Computed values

Within rev-vdW-DF2, Ru(10-11) with adsorbed CH3C(C)CCCH3 is found to have a nearest surface Ru distance from adsorbate C of 2.10 Å and a d_max(C-C) within the adsorbate of 1.51 Å.